formula; case; functional; remark; result
bare Cu(110); "tricarbonyl(trimethylenemethane)ruthenium adsorbed on a full inhibitor layer of (dimethylamino)trimethylsilane (bound by SiMe3(NMe2) → SiC5H14N* + ½ H2; 1.9 per nm²), 1.08 nm² cell"; transition-state theory on optB88-vdW//r2SCAN+rVV10; "not checked against measurements; with estimated vibrations"; "Arrhenius activation energy of molecular desorption (250 °C) 0.70 eV; log10 of the rate constant of molecular desorption in s⁻¹ (150 °C) 9.2; log10 of the rate constant of molecular desorption in s⁻¹ (250 °C) 10.8; log10 of the rate constant of molecular desorption in s⁻¹ (350 °C) 11.9"
amorphous WO3 with 4.1 OH per nm² (a model of tungsten's native oxide), carrying the product of MoF6 → MoF5* + F*; reaction MoF5* + H2 → MoHF4* + HF, A = 1.46 nm² per cell; r2SCAN+rVV10; "an unconfirmed saddle; one patch of a glass that a learned potential made; the precursor's own reaction is doubtful"; "lower bound on the transition state's imaginary frequency 904 cm-1; zero-point correction to the transition-state energy (relative to the separated reactants) 0.14 eV"
a-HfO2 (6.7 OH/nm²); "reaction O-H* + HfCp(OMe)3 → O-Hf(OMe)3* + CpH (HfCp(OMe)3 = (cyclopentadienyl)trimethoxohafnium) at a full inhibitor layer of aniline (bound by aniline + OH* → C6H6N* + H2O; 4.2 per nm²), less one molecule per cell,, cell footprint 1.19 nm², gas pressure set to 10 Pa"; transition-state theory on optB88-vdW//r2SCAN+rVV10; "not checked against measurements; a higher saddle may lie on the way; one patch of a glass that a learned potential made; the top may be a constrained point on the way into the layer; with estimated vibrations"; "log10 of the net rate per site in s⁻¹, ignoring competing reactions (150 °C) -4.9; log10 of the net rate per site in s⁻¹, ignoring competing reactions (250 °C) -5.7; log10 of the net rate per site in s⁻¹, ignoring competing reactions (350 °C) -6.2"
bare TiN(100); "RuO4 adsorbed on a full inhibitor layer of hexanethiol (bound by HexSH → C6H13S* + ½ H2; 5.6 per nm²), 1.78 nm² cell"; transition-state theory on rev-vdW-DF2//r2SCAN+rVV10; "not checked against measurements; with estimated vibrations"; "Arrhenius activation energy of molecular desorption (250 °C) 0.32 eV; log10 of the rate constant of molecular desorption in s⁻¹ (150 °C) 11.6; log10 of the rate constant of molecular desorption in s⁻¹ (250 °C) 12.3; log10 of the rate constant of molecular desorption in s⁻¹ (350 °C) 12.8"
native cobalt oxide, modelled as wurtzite CoO(0001) with 5.7 bridging OH/nm²; "reaction C4H12NSi* + H2 → C4H13NSi + H* at a full inhibitor layer of bis(dimethylamino)dimethylsilane (bound by SiMe2(NMe2)2 + H* → SiC4H12N* + C2H7N; 2.8 per nm²), A = 1.40 nm² per cell"; rev-vdW-DF2//r2SCAN+rVV10; "r2SCAN+rVV10 missed its lab check on layers' densities and losses; a higher saddle may lie on the way; this method nearly closes the oxide's gap"; "activation barrier (from the adsorbed state) 2.18 eV; transition-state energy (relative to the separated reactants) 2.12 eV"
W(110) with a (2×1) overlayer of 0.5 ML O in threefold hollow sites; "tetrakis(dimethylamido)hafnium adsorbed on a full inhibitor layer of aniline (bound by aniline → C6H6N* + ½ H2; 3.5 per nm²), less one molecule per cell,, A = 1.70 nm² per cell"; r2SCAN+rVV10; not checked against measurements; molecular adsorption energy (negative if bound) -1.13 eV
amorphous Si3N4 with 4.3 F and 4.3 NH per nm²; reaction N-H* + Mo(PhEt)2 → N-Mo(PhEt)(PhEt·H)* (Mo(PhEt)2 = bis(ethylbenzene)molybdenum), 1.16 nm² cell, gas at 10 Pa; transition-state theory on HSE06-D3(BJ)//r2SCAN+rVV10; "r2SCAN+rVV10 missed its lab check on sticking probabilities; a lower path may exist; a structure isn't fully relaxed; crowded by its periodic images; its edge-sharing tetrahedra may be unusually reactive; one patch of a glass that a learned potential made; the product can fall back, so it assumes a further step that takes 1 s; the slab has a lower form; with estimated vibrations"; "log10 of the net rate per site in s⁻¹, ignoring competing reactions (150 °C) -19.4; log10 of the net rate per site in s⁻¹, ignoring competing reactions (250 °C) -18.8; log10 of the net rate per site in s⁻¹, ignoring competing reactions (350 °C) -18.3; log10 of the net rate per site in s⁻¹, ignoring competing reactions (450 °C) -18.0"
amorphous Al2O3 with 7.2 OH per nm²; "reaction [C6H6N]* + GaCl3 → Cl* + [C6H6N]GaCl2 at a full inhibitor layer of aniline (bound by aniline + OH* → C6H6N* + H2O; 4.5 per nm²), 1.11 nm² cell, gas at 10 Pa"; transition-state theory on r2SCAN+rVV10; "not checked against measurements; an unconfirmed saddle; one patch of a glass that a learned potential made; the slab has a lower form; with estimated vibrations"; "log10 of the prefactor of the reaction from the adsorbed state in s⁻¹ (250 °C) 13.1; log10 of the rate constant of the reaction from the adsorbed state in s⁻¹ (250 °C) -4.0"
Ru (0001), bare; "tricarbonyl(trimethylenemethane)ruthenium adsorbed on a full inhibitor layer of acetone (bound by acetone → C3H5O* + ½ H2; 4.4 per nm²), A = 1.57 nm² per cell"; transition-state theory on rev-vdW-DF2//r2SCAN+rVV10; "not checked against measurements; it binds more strongly between the inhibitors; rates may be too high at low temperature; with estimated vibrations"; "Arrhenius activation energy of molecular desorption (250 °C) 0.50 eV; log10 of the rate constant of molecular desorption in s⁻¹ (150 °C) 11.6; log10 of the rate constant of molecular desorption in s⁻¹ (250 °C) 12.8"
amorphous SiO2 with 4.1 OH per nm², carrying the product of O-H* + Ru(EtCp)(NC4H4) → O-Ru(EtCp)* + pyrrole; H2 adsorbed, 1.45 nm² cell; r2SCAN+rVV10; "not checked against measurements; one patch of a glass that a learned potential made; the precursor's own reaction is doubtful; the slab has a lower form"; molecular adsorption energy (negative if bound) -0.45 eV
distorted bare cubic TaN(100) surface; "reaction [C2H3O2]* + MoO2Cl2 → Cl* + [C2H3O2]MoO2Cl* at a full inhibitor layer of acetic acid (bound by AcOH → C2H3O2* + ½ H2; 5.2 per nm²), cell footprint 1.54 nm², gas pressure set to 10 Pa"; transition-state theory on r2SCAN+rVV10; "not checked against measurements; an unconfirmed saddle; in the adsorbed product the ligand only bridges to the surface; its electronic state is in doubt; the ideal slab's distortion is peculiar to this cell; with estimated vibrations"; log10 of the reverse rate constant in s⁻¹ (400 °C) 8.1
bare Mo(110); "reaction Ta(NtBu)(NMe2)3 → C10H26N4Ta* + H* (by C-H scission; Ta(NtBu)(NMe2)3 = (tert-butylimido)tris(dimethylamido)tantalum) at a full inhibitor layer of butanethiol (bound by BuSH → C4H9S* + ½ H2; 5.9 per nm²), 1.54 nm² cell, gas at 10 Pa"; transition-state theory on r2SCAN+rVV10; "not checked against measurements; from a constrained structure, not a true saddle; the final products' energy is unknown; the inhibitors move aside, over an unknown barrier; with estimated vibrations"; "log10 of the net rate per site in s⁻¹, ignoring competing reactions (150 °C) -75.1; log10 of the net rate per site in s⁻¹, ignoring competing reactions (250 °C) -61.9; log10 of the net rate per site in s⁻¹, ignoring competing reactions (350 °C) -53.0"
bare Ru(0001) vs. amorphous Al2O3 with 7.2 F per nm²; initial uptake of (1-ethyl-1,4-cyclohexadiene)(ethylbenzene)ruthenium with no inhibitor, precursor partial pressure 10 Pa; transition-state theory on optB88-vdW//r2SCAN+rVV10 (no better than guessing on published processes); "r2SCAN+rVV10 missed its lab check on sticking probabilities; first steps on ideal surfaces, not a film's selectivity; one patch of a glass that a learned potential made; the slab has a lower form; this approach missed its lab check on selectivity; uptake on Ru(0001) may be too high; uptake on fluorinated Al2O3 is rough"; "log10 of the uptake rate on Ru(0001) over that on fluorinated Al2O3 (250 °C) 8.8; log10 of the uptake rate on Ru(0001) over that on fluorinated Al2O3 (350 °C) 7.9"
a-Ta2O5 (4.7 OH/nm²); "reaction [C4H9S]* + MoCl5 → Cl* + [C4H9S]MoCl4 at a full inhibitor layer of butanethiol (bound by BuSH + OH* → C4H9S* + H2O; 3.1 per nm²), less one molecule per cell,, A = 1.27 nm² per cell"; optB88-vdW//r2SCAN+rVV10; "not checked against measurements; one patch of a glass that a learned potential made; the slab has a lower form"; "transition-state energy (relative to the separated reactants) -1.60 eV; activation barrier (from the adsorbed state) 0.01 eV; reaction energy (from the separated reactants to the adsorbed products) -1.67 eV; reaction energy (from the separated reactants to the separated products) -0.50 eV"
Mo(C6H6)* on a-TiO2 (4.1 OH/nm², formed via Mo(C6H6)2 → Mo(C6H6)* + C6H6); reaction Mo(C6H6)* + H2 → MoH(C6H6·H)*, A = 1.46 nm² per cell; optB88-vdW//r2SCAN+rVV10; "not checked against measurements; one patch of a glass that a learned potential made; the precursor's own reaction is doubtful; the product is barely a minimum; the reference surface relaxed to a lower form"; reaction energy (from the separated reactants to the adsorbed products) 0.32 eV
Ge(100)-2×1:H, with a single H on every dimer atom; reaction PCl3 → PCl2* + Cl*, A = 1.28 nm² per cell; HSE06-D3(BJ)//r2SCAN+rVV10; "r2SCAN+rVV10 missed its lab check on barriers; a structure isn't fully relaxed; an approximate top, which may be no true saddle; other bonds change too; the saddle may be that of another motion"; "activation barrier (from the adsorbed state) 1.40 eV; transition-state energy (relative to the separated reactants) 0.93 eV"